Task: estimate the GLLB-SC result for BeZnGe₂As₄ (I4̄).
Answer: computed band gap 1.1 eV